Simulation summary

Si, doped with 10^18.5 cm⁻³ B, grown at 1200 °C was studied in r2SCAN (remark: in holes, at the solubility limit), where its log₁₀(doping limit/cm⁻³) equals 20.15. silicon grown at 1100 °C with zinc and phosphorus doping concentrations of 10^16.95 and 10^16.56 cm⁻³ was studied in HSE (25% exact exchange in Si, 33% in Ge) defect energies with mass action (remark: in holes, at the solubility limit), where its log₁₀(doping limit/cm⁻³) equals 4.899.